Simulation summary

compound	space group	system	functional	remark	result
orthorhombic PbTaNO₂	Imma	in the BaTaNO₂ lattice	DFT (PBEsol)	-	hole mass (harmonic mean over directions) 0.327 m_e
rhombohedral Mg₃Al₂O₆	R3m	-	rigid-ion Morse (force field)	-	shear modulus (Hill average) 31.09 GPa; Young's modulus (Hill average) 87.96 GPa; elastic constant C11 216.4 GPa; elastic constant C12 184.4 GPa; elastic constant C13 113.7 GPa; elastic constant C33 292.8 GPa
trigonal V₂PdAuS₄	P312	-	DFT (PBEsol)	-	volume 15.8 Å³/atom
rhombohedral C₃I₃N₃	R-3c	under an applied pressure of 1.5 GPa	r²SCAN+rVV10	-	mean electron effective mass 0.99 m_e
cubic NbRu₂Zn	Fm-3m	-	DFT (PBEsol)	-	volume 14.3 Å³/atom
K2CuAuI6	I4/mmm	-	r2SCAN meta-GGA	-	volume 39.3 Å³/atom
monoclinic Ag₂B₂S₂TeSe	C2	-	r²SCAN+SOC	-	formation energy -0.16 eV/atom
monoclinic BaMg₂Si₂O₇	C2/c	+2% [100] uniaxial strain	rigid-ion Morse (force field)	-	energy relative to the unstrained cell 1.056 meV/atom; uniaxial stress, positive in tension 1.266 GPa
tetragonal VCrPt₆	P4/mmm	(001) biaxial strain, ε = -1.5%	r2SCAN meta-GGA	-	strain normal to the (001) plane 1.529 %
monoclinic Ag₂Cd₂InGa	Pm	(001) biaxial strain, ε = +3.6%	r2SCAN meta-GGA	-	volume 20.8 Å³/atom
monoclinic Sn₄Ge₂Se₃Te₃	P2/m	under biaxial strain of +1% in the (001) plane, other dimensions fixed	r2SCAN meta-GGA	-	energy relative to the unstrained cell 1.745 meV/atom; mean in-plane stress, positive in tension 1.082 GPa
cubic BaSrLaRuO₆	F-43m	-	HSE06 hybrid DFT	not the ground state	lowest optical phonon at the zone centre (negative if imaginary) -154.4 cm⁻¹